Calculated properties

CaSi2 (space group Cmmm) was studied in r²SCAN, where its formation energy from the elements equals -0.35 eV per atom. In the lab, CaSi2 (R-3m) shows a formation enthalpy of -151.04 kJ/mol, or -0.52181 eV/atom. tetragonal ScPd₄H₂ (space group I4/m) was studied in r²SCAN, where its formation energy from the elements equals -0.43 eV per atom. rhombohedral NaCa₂N (space group R-3m) was studied in r²SCAN+rVV10, where its formation energy from the elements equals -0.68 eV per atom. monoclinic KAuTe₂ (space group C2/m) was studied in r²SCAN+rVV10, where its formation energy from the elements equals -0.53 eV per atom.